First-principles data

Within HSE06-D3(BJ)//r2SCAN+rVV10, the reaction Mo(NMe2)3* + H2 → MoH(NMe2)2* + HNMe2 on β-Si3N4(0001) with 6.0 OH and 6.0 NH per nm², carrying the product of O-H* + Mo(NMe2)4 → O-Mo(NMe2)3* + HNMe2 (1.50 nm² surface unit cell) (remark: not checked against measurements; a bond of the adsorbed molecule is much longer than in the gas; the precursor's own reaction is doubtful; the slab has a lower form) is found to have a surface reaction barrier starting from the adsorbed state of 0.92 eV. Within HSE06-D3(BJ)//r2SCAN+rVV10, the reaction Hf(MeCp)2Me(OMe) → Hf(MeCp)2(OMe)* + Me* (Hf(MeCp)2Me(OMe) = methoxo(methyl)bis(methylcyclopentadienyl)hafnium) on amorphous HfO2 with 6.7 F per nm² (1.19 nm² cell) (remark: r2SCAN+rVV10 missed its lab check on barriers; a lower path may exist; crowded by its periodic images; one patch of a glass that a learned potential made; the slab has a lower form) is found to have a surface reaction barrier starting from the adsorbed state of 0.96 eV and a saddle-point energy relative to the isolated reactants of -1.24 eV. The reaction C6H9* + H2O → BuCCH + OH* at a full inhibitor layer of 1-hexyne (bound by BuCCH → C6H9* + ½ H2; 6.3 per nm²) on clean Ru(0001) (1.57 nm² surface unit cell) was studied in RPBE//r2SCAN+rVV10 (remark: r2SCAN+rVV10 missed its lab check on layers' densities and losses; a higher saddle may lie on the way; a lower path may exist), where its surface reaction barrier starting from the adsorbed state equals 2.01 eV and its saddle-point energy relative to the isolated reactants equals 2.12 eV. The reaction RuH(PhEt)* + H2 → RuH(H2)* + PhEt on Si(100)-(2×1), with one H on each dimer atom, carrying the product of Ru(PhEt)(Et-chd) → Ru(PhEt)* + Et-chd (1.18 nm² surface unit cell) was studied in HSE06-D3(BJ)//r2SCAN+rVV10 (remark: not checked against measurements; a lower path may exist; the precursor's own reaction is doubtful; the products lie above the transition state), where its surface reaction barrier starting from the adsorbed state equals 1.25 eV and its saddle-point energy relative to the isolated reactants equals 1.13 eV. Within HSE06-D3(BJ)//r2SCAN+rVV10, the reaction Ru(dmpd)* + H2 → RuH* + Hdmpd on Cu2O(100) with 5.6 bridging OH per nm² (a model of copper's native oxide), carrying the product of O-H* + Ru(dmpd)2 → O-Ru(dmpd)* + Hdmpd (1.43 nm² surface unit cell) (remark: not checked against measurements; a bond of the adsorbed molecule is much longer than in the gas; a spin crossing wasn't calculated; the precursor's own reaction is doubtful; the reference surface relaxed to a lower form) is found to have a surface reaction barrier starting from the adsorbed state of 0.22 eV. Within optB88-vdW//r2SCAN+rVV10, the reaction [C7H5O2]* + MoCl5 → Cl* + [C7H5O2]MoCl4* at a full inhibitor layer of benzoic acid (bound by PhCOOH → C7H5O2* + ½ H2; 5.6 per nm²) on bare TiN(100) (1.78 nm² cell) (remark: not checked against measurements; from a constrained structure, not a true saddle; its electronic state is in doubt; the adsorbed precursor is ionized, so this holds only at about one per cell) is found to have a surface reaction barrier starting from the adsorbed state of 9.83 eV. Within optB88-vdW//r2SCAN+rVV10, the reaction C10H23Si* + H2 → C10H24Si + H* at a full inhibitor layer of (dimethylamino)dimethyl(octyl)silane (bound by SiMe2(nOct)(NMe2) + H* → SiC10H23* + C2H7N; 2.8 per nm²) on amorphous SiO2 with 4.1 OH per nm² (1.45 nm² cell) (remark: r2SCAN+rVV10 missed its lab check on layers' densities and losses; crowded by its periodic images; one patch of a glass that a learned potential made; the reference surface relaxed to a lower form; the slab has a lower form) is found to have a surface reaction barrier starting from the adsorbed state of 2.47 eV and a saddle-point energy relative to the isolated reactants of 2.40 eV. The reaction Mo(NtBu)2(NMe2)* + H2 → MoH(NtBu)2* + HNMe2 on amorphous WO3 with 4.1 OH per nm² (a model of tungsten's native oxide), carrying the product of O-H* + Mo(NtBu)2(NMe2)2 → O-Mo(NtBu)2(NMe2)* + HNMe2 (1.46 nm² surface unit cell) was studied in HSE06-D3(BJ)//r2SCAN+rVV10 (remark: not checked against measurements; one patch of a glass that a learned potential made; the precursor's own reaction is doubtful), where its surface reaction barrier starting from the adsorbed state equals 1.23 eV, its saddle-point energy relative to the isolated reactants equals 1.16 eV, its reaction energy from the separated reactants to the adsorbed products equals -0.38 eV, its reaction energy to the fully separated products, referenced to the separated reactants equals 0.52 eV and its product desorption energy equals 0.90 eV.